Computed values

Q: What does ωB97M-V//ωB97X-D3(BJ) give for gaseous Se(iPr)2 (name: diisopropylselenium) (remark: the ion is at best metastable)?
A: The Se 4p contribution to the orbital occupied by the extra electron in the fragmented anion is 90 %, the C 2p contribution to the orbital occupied by the extra electron in the fragmented anion is 4 % and the square root of the mean-square radius of the fragmented anion's excess-electron orbital is 1.8 Å.